Computed values

[HSE06] BaIn2PbCl6 in R3: Debye temperature ΘD from the average sound velocity = 109.5 K
[PBEsol] CdHgZn4S6 in P3m1: Debye temperature ΘD from the average sound velocity = 273.2 K
[MACE-MPA-0 (machine-learned potential)] InGaAl2Sb4 in C2/m: Debye temperature ΘD from the average sound velocity = 209.6 K
[PBEsol] Mg6LaTi in P4/mmm (remark: not the ground state): Debye temperature ΘD from the average sound velocity = 356.2 K